DFT results

C14 ScRu$_2$ by r2SCAN+rVV10 → largest plasma energy ħω_p along any direction 4.88 eV, largest minus smallest principal plasma frequency 1.35 eV
Lu$_2$Ir$_2$Ge (#71) by r2SCAN+rVV10 → largest plasma energy ħω_p along any direction 6.08 eV, largest minus smallest principal plasma frequency 2.64 eV